Crystal & System & Theory & Remark & Result \\
\hline
aqueous ligand substitution [CrOF4(OH)]⁻ + HF → [CrOF5]⁻ + H2O & - & r2SCAN-D4/SMD//B3LYP-D4 with no outer waters & not checked against measurements, and ωB97M-V/SMD's mean absolute error on binding constants is 8.1 log units & log10 of the equilibrium constant at 25 °C -0.8 \\
reaction [SnF3(OH)3]²⁻ + HF ⇌ [SnF4(OH)2]²⁻ + H2O in aqueous solution & - & PBE0-D3(BJ)/SMD//B3LYP-D4 with no outer waters & not checked against measurements, and ωB97M-V/SMD's mean absolute error on binding constants is 8.1 log units & log10 of the equilibrium constant at 25 °C 9.3 \\
aqueous ligand substitution [Ge(OH)5]⁻ + C3H4O4 → [Ge(C3H2O4)(OH)3(H2O)]⁻ + H2O & ligand, in any protonation state: malonate & PBE0-D3(BJ)/SMD//B3LYP-D4 with 12 explicit outer waters & not checked against measurements, and ωB97M-V/SMD's mean absolute error on binding constants is 1.8 log units & log10 of the equilibrium constant at 25 °C 5.5 \\
TaO(OH)3(H2O)2(aq) + H⁺ + HCO3⁻ = Ta(HCO3)(OH)4(H2O)(aq) + H2O & ligand, in any protonation state: carbonate & r2SCAN-D4/SMD//B3LYP-D4 with 12 explicit outer waters & not checked against measurements, and ωB97M-V/SMD's mean absolute error on binding constants is 1.8 log units & log10 of the equilibrium constant at 25 °C 5.2 \\
formation of [Ti(C6H5O)(OH)3(H2O)] from [Ti(OH)4(H2O)2] and C6H6O in aqueous solution with release of 2 H2O & ligand, in any protonation state: phenolate & ωB97M-V/SMD//B3LYP-D4 with 12 explicit outer waters & not checked against measurements, and ωB97M-V/SMD's mean absolute error on binding constants is 1.8 log units & log10 of the equilibrium constant at 25 °C 3.4; standard Gibbs energy of reaction at 25 °C -19.4 kJ/mol \\
formation of [RuO(HO2)2(O2)(H2O)] from [RuO(HO2)(O2)(OH)(H2O)2] and H2O2 in aqueous solution with release of 2 H2O & ligand, in any protonation state: peroxide & ωB97M-V/SMD//B3LYP-D4 with 12 explicit outer waters & not checked against measurements, and ωB97M-V/SMD's mean absolute error on binding constants is 1.8 log units; a ligand is largely a radical, so the oxidation state is only formal; a structure keeps a stray imaginary mode & log10 of the equilibrium constant at 25 °C 2.1; standard Gibbs energy of reaction at 25 °C -11.7 kJ/mol \\
binding of NH3 to [MoO(OH)3(H2O)] in water to give [MoO(NH3)(OH)3(H2O)] & - & PBE0-D3(BJ)/SMD//B3LYP-D4 with 12 explicit outer waters & not checked against measurements, and ωB97M-V/SMD's mean absolute error on binding constants is 1.8 log units & log10 of the equilibrium constant at 25 °C 2.5 \\
the aqueous equilibrium [As(OH)3] + H4SiO4 ⇌ [As(H3SiO4)(OH)2] + H2O & ligand, in any protonation state: silicate & DLPNO-CCSD(T)/CBS//B3LYP-D4 plus ωB97M-V/SMD solvation with no outer waters & not checked against measurements, and ωB97M-V/SMD's mean absolute error on binding constants is 8.1 log units & log10 of the equilibrium constant at 25 °C -0.9 \\
complexation reaction [NbOF3(H2O)2] + HF ⇌ [NbF4(OH)(H2O)] + H2O in aqueous medium & - & PBE0-D3(BJ)/SMD//B3LYP-D4 with 12 explicit outer waters & not checked against measurements, and ωB97M-V/SMD's mean absolute error on binding constants is 1.8 log units; a species often fell apart among outer waters & log10 of the equilibrium constant at 25 °C 0.2 \\
complexation reaction [Zr(OH)4(H2O)2] + C2H2O4 ⇌ [Zr(C2O4)(OH)2(H2O)3] + H2O in aqueous medium & ligand, in any protonation state: oxalate & r2SCAN-D4/SMD//B3LYP-D4 with 12 explicit outer waters & not checked against measurements, and ωB97M-V/SMD's mean absolute error on binding constants is 1.8 log units & log10 of the equilibrium constant at 25 °C 13.7 \\
aqueous ligand substitution [SiO(OH)3]⁻ + C2H4O3 → [Si(C2H2O3)(OH)3]⁻ + H2O & ligand, in any protonation state: glycolate & ωB97M-V/SMD//B3LYP-D4 with 12 explicit outer waters plus a DLPNO-CCSD(T) correction found without them & not checked against measurements, and ωB97M-V/SMD's mean absolute error on binding constants is 1.8 log units & log10 of the equilibrium constant at 25 °C 4.7 \\
complexation reaction [RuF3(OH)(H2O)2] + HF ⇌ [RuF4(H2O)2] + H2O in aqueous medium & - & PBE0-D3(BJ)/SMD//B3LYP-D4 with no outer waters & not checked against measurements, and ωB97M-V/SMD's mean absolute error on binding constants is 8.1 log units & log10 of the equilibrium constant at 25 °C 0.8 \\
[TiO(H2O)5]²⁺(aq) + H3PO4(aq) ⇌ [TiO(H3PO4)(H2O)4]²⁺(aq) + H2O & ligand, in any protonation state: phosphate & ωB97M-V/SMD//B3LYP-D4 with no outer waters & not checked against measurements, and ωB97M-V/SMD's mean absolute error on binding constants is 8.1 log units & log10 of the equilibrium constant at 25 °C -0.1; standard Gibbs energy of reaction at 25 °C 0.6 kJ/mol \\
the aqueous equilibrium [Hf(C2O4)(OH)2(H2O)3] + C2H2O4 ⇌ [Hf(C2O4)2(H2O)4] + H2O & ligand, in any protonation state: oxalate & LC-ωPBE-D3(BJ)/SMD//B3LYP-D4 with no outer waters & not checked against measurements, and ωB97M-V/SMD's mean absolute error on binding constants is 8.1 log units & log10 of the equilibrium constant at 25 °C 11.1 \\
formation of [HfCl4(OH)2]²⁻ from [HfCl3(OH)3]²⁻, Cl⁻ and H⁺ in aqueous solution with release of H2O & - & ωB97M-V/SMD//B3LYP-D4 with 12 explicit outer waters & not checked against measurements, and ωB97M-V/SMD's mean absolute error on binding constants is 1.8 log units & log10 of the equilibrium constant at 25 °C 1.3; standard Gibbs energy of reaction at 25 °C -7.3 kJ/mol \\
the aqueous equilibrium [VO2(OH)2]⁻ + C4H6O6 ⇌ [VO2(C4H4O6)(H2O)]⁻ + H2O & ligand, in any protonation state: L-tartrate & DLPNO-CCSD(T)/CBS//B3LYP-D4 plus ωB97M-V/SMD solvation with no outer waters & not checked against measurements, and ωB97M-V/SMD's mean absolute error on binding constants is 8.1 log units; a large T1 diagnostic & log10 of the equilibrium constant at 25 °C 5.1 \\
the aqueous equilibrium [Ti(OH)4(H2O)2] + HF ⇌ [TiF(OH)3(H2O)2] + H2O & - & ωB97M-V/SMD//B3LYP-D4 with 12 explicit outer waters & not checked against measurements, and ωB97M-V/SMD's mean absolute error on binding constants is 1.8 log units & log10 of the equilibrium constant at 25 °C 7.6; standard Gibbs energy of reaction at 25 °C -43.3 kJ/mol \\
aqueous equilibrium [TeO(OH)5]⁻ + C6H8O7 ⇌ [Te(C6H5O7)(OH)4]⁻ + 2 H2O & ligand, in any protonation state: citrate & PBE0-D3(BJ)/SMD//B3LYP-D4 with no outer waters & not checked against measurements, and ωB97M-V/SMD's mean absolute error on binding constants is 8.1 log units & log10 of the equilibrium constant at 25 °C 8.4 \\
aqueous ligand substitution [WF6(OH)]⁻ + HF → [WF7]⁻ + H2O & - & DLPNO-CCSD(T)/CBS//B3LYP-D4 plus ωB97M-V/SMD solvation with no outer waters & not checked against measurements, and ωB97M-V/SMD's mean absolute error on binding constants is 8.1 log units & log10 of the equilibrium constant at 25 °C 1.5 \\
reaction [HfF(OH)5]²⁻ + HF ⇌ [HfF2(OH)4]²⁻ + H2O in aqueous solution & - & DLPNO-CCSD(T)/CBS//B3LYP-D4 plus ωB97M-V/SMD solvation with no outer waters & not checked against measurements, and ωB97M-V/SMD's mean absolute error on binding constants is 8.1 log units & log10 of the equilibrium constant at 25 °C 13.2 \\
complexation reaction [Si(OH)4] + C6H6O ⇌ [Si(C6H5O)(OH)3] + H2O in aqueous medium & ligand, in any protonation state: phenolate & ωB97M-V/SMD//B3LYP-D4 with no outer waters & not checked against measurements, and ωB97M-V/SMD's mean absolute error on binding constants is 8.1 log units & log10 of the equilibrium constant at 25 °C -3.7; standard Gibbs energy of reaction at 25 °C 21.0 kJ/mol \\
the aqueous equilibrium [Hf(OH)4(H2O)2] + C3H6O3 ⇌ [Hf(C3H4O3)(OH)2(H2O)3] + H2O & ligand, in any protonation state: L-lactate & PBE0-D3(BJ)/SMD//B3LYP-D4 with no outer waters & not checked against measurements, and ωB97M-V/SMD's mean absolute error on binding constants is 8.1 log units & log10 of the equilibrium constant at 25 °C 4.4 \\
complexation reaction [SbF2(OH)(H2O)2] + HF ⇌ [SbF3(H2O)2] + H2O in aqueous medium & - & PBE0-D3(BJ)/SMD//B3LYP-D4 with no outer waters & not checked against measurements, and ωB97M-V/SMD's mean absolute error on binding constants is 8.1 log units & log10 of the equilibrium constant at 25 °C 5.8 \\
aqueous ligand substitution [SiF(OH)4]⁻ + HF → [SiF2(OH)3]⁻ + H2O & - & r2SCAN-D4/SMD//B3LYP-D4 with no outer waters & not checked against measurements, and ωB97M-V/SMD's mean absolute error on binding constants is 8.1 log units & log10 of the equilibrium constant at 25 °C 11.8 \\